Simulation summary

r2SCAN run on ordered ZnSe0.25S0.75 [P-43m], K_i, chemically ordered alloy finished: Bader charge on K for defect charge state q = +1 = 0.66 e